First-principles data

According to HSE06, tantalum dioxide (I4_1/amd) has an electronic density of states near the Fermi level (within about 0.2 eV) of 0.172 states/eV per atom.
According to rMS-RPBEl, NiPdTi2 (Pm) has an electronic density of states near the Fermi level (within about 0.2 eV) of 1.011 states/eV per atom and a mean Fermi velocity ⟨vF⟩ of 2.678 10⁵ m/s.